{"compound": "orthorhombic Hf2NiSi3", "space_group": "Fmmm, orthorhombic", "method": "optPBE-vdW", "formation enthalpy [eV/atom]": -0.6}
{"compound": "tetragonal ordered Sr0.5Ca0.5Pb2SnTe4", "space_group": "I4/mmm, tetragonal", "method": "DFT-HSE06", "formation enthalpy [eV/atom]": -0.8}
{"compound": "BaZnAl2", "space_group": "R-3m", "method": "DFT-r2SCAN", "formation enthalpy [eV/atom]": -0.2}
{"compound": "orthorhombic ordered Al0.5In0.5P0.25As0.25Sb0.5", "space_group": "Amm2, orthorhombic", "method": "DFT-PBEsol", "formation enthalpy [eV/atom]": -0.2}